Simulation summary

transition-state theory on HSE06-D3(BJ)//r²SCAN+rVV10 run on a-SiO2 (4.1 OH/nm²), bis(N,N'-diisopropylacetamidinato)manganese adsorbed, 1.45 nm² surface unit cell (remark: not checked against measurements; one patch of a glass that a learned potential made; the slab has a lower form) finished: Arrhenius activation energy of molecular desorption (250 °C) = 1.90 eV, log10 of the rate constant of molecular desorption in s⁻¹ (150 °C) = -1.0, log10 of the rate constant of molecular desorption in s⁻¹ (250 °C) = 3.4, log10 of the rate constant of molecular desorption in s⁻¹ (350 °C) = 6.3, log10 of the rate constant of molecular desorption in s⁻¹ (450 °C) = 8.4
transition-state theory on ωB97M-V//r²SCAN+rVV10 run on clean amorphous Al2O3, reaction HfCl4 → HfCl3* + Cl* at a full inhibitor layer of aniline (bound by aniline → C6H6N* + H*; 2.7 per nm²), supercell area 1.11 nm², p_gas = 10 Pa (remark: not checked against measurements; one patch of a glass that a learned potential made; with estimated vibrations) finished: log10 of the rate constant of the reaction from the adsorbed state in s⁻¹ (250 °C) = -3.0
transition-state theory on optB88-vdW//r²SCAN+rVV10 run on bare Ru(0001), reaction CoCp2 → C10H9Co* + H* (by C-H scission; CoCp2 = bis(cyclopentadienyl)cobalt) at a full inhibitor layer of acetic acid (bound by AcOH → C2H3O2* + ½ H2; 7.6 per nm²), 1.57 nm² cell, gas at 10 Pa (remark: not checked against measurements; from a constrained structure, not a true saddle; the inhibitors move aside, over an unknown barrier; with estimated vibrations) finished: log10 of the rate constant of the reaction from the adsorbed state in s⁻¹ (250 °C) = -41.0
transition-state theory on rev-vdW-DF2//r²SCAN+rVV10 run on TiN(111), with a full layer of O in the places of the next N, and H on one O in three, carrying the product of O-H* + MoCp2H2 → O-MoH(C5H5)2* + H2, reaction MoH(C5H5)2* + H2 → MoH2(C5H5)2* + H* (with that H on an atom that held the fragment), supercell area 0.93 nm², p_gas = 10 Pa (remark: not checked against measurements; a structure isn't fully relaxed; the precursor's own reaction is doubtful; the reference surface relaxed to a lower form) finished: Arrhenius activation energy of the reaction from the adsorbed state (250 °C) = 1.00 eV, log10 of the rate constant of the reaction from the adsorbed state in s⁻¹ (250 °C) = 1.5, log10 of the reaction probability per collision (250 °C) = -11.7
transition-state theory on r²SCAN+rVV10 run on a-HfO2 (6.7 OH/nm²), reaction O-H* + Hf(NEtMe)4 → O-Hf(NEtMe)3* + HNEtMe (Hf(NEtMe)4 = tetrakis(ethylmethylamido)hafnium) at a full inhibitor layer of (dimethylamino)trimethylsilane (bound by SiMe3(NMe2) + H* → SiC3H9* + C2H7N; 2.5 per nm²), less one molecule per cell,, supercell area 1.19 nm², p_gas = 10 Pa (remark: not checked against measurements; crowded by its periodic images; from a constrained structure, not a true saddle; one patch of a glass that a learned potential made; the top may be a constrained point on the way into the layer; with estimated vibrations) finished: log10 of the rate constant of the reaction from the adsorbed state in s⁻¹ (250 °C) = 2.9
r²SCAN+rVV10 run on (110)-oriented W with a (2×1) superstructure of O in threefold hollows (one O per two surface W atoms), reaction RuCp2 → C10H9Ru* + H* (by C-H scission, with the H going to the surface's O; RuCp2 = bis(cyclopentadienyl)ruthenium), 1.13 nm² surface unit cell finished: H-O distance at the transition state (a bond that the reaction forms) = 1.67 Å, C-H distance at the transition state (a bond that the reaction breaks) = 1.64 Å, lower bound on the transition state's imaginary frequency = 439 cm-1
transition-state theory on r²SCAN+rVV10 run on bare Mo(110) surface, H2 adsorbed on a full inhibitor layer of pivalic acid (bound by tBuCOOH → C5H9O* + O* + ½ H2; 2.6 per nm²), supercell area 1.54 nm², p_gas = 10 Pa (remark: this method missed its lab check on layers' densities and losses) finished: log10 of the equilibrium fractional coverage by the intact molecule, ignoring reactions (250 °C) = -8.1
transition-state theory on r²SCAN+rVV10 run on amorphous MoO3 with 4.1 OH per nm² (a model of molybdenum's native oxide), reaction Ru(EtCp)2 → C14H17Ru* + H* (by C-H scission; Ru(EtCp)2 = bis(ethylcyclopentadienyl)ruthenium) at a full inhibitor layer of (dimethylamino)trimethylsilane (bound by SiMe3(NMe2) + H* → SiC3H9* + C2H7N; 2.7 per nm²), less one molecule per cell,, 1.46 nm² cell, gas at 10 Pa (remark: not checked against measurements; a lower path may exist; a surface atom is drawn up, over an unknown barrier; from a constrained structure, not a true saddle; one patch of a glass that a learned potential made; the product can fall back, so it assumes a further step that takes 1 s; with estimated vibrations) finished: log10 of the net rate per site in s⁻¹, ignoring competing reactions (150 °C) = -11.9, log10 of the net rate per site in s⁻¹, ignoring competing reactions (250 °C) = -12.3, log10 of the net rate per site in s⁻¹, ignoring competing reactions (350 °C) = -12.5
rev-vdW-DF2//r²SCAN+rVV10 run on bare Cu(110), tricarbonyl(trimethylenemethane)ruthenium adsorbed, 1.08 nm² cell (remark: this method missed its lab check on desorption; the adsorbed molecule has a nearly broken bond) finished: molecular adsorption energy (negative if bound) = -2.10 eV